Computed values

+1 charge state of ClV with tin and germanium in one side position each and tin in a back position in 3C-SiC strained by (−0.8, +2, 0)%
functional: PBE spin-spin tensor
zero-field splitting D: 1654 MHz
rhombic splitting E: 55.7 MHz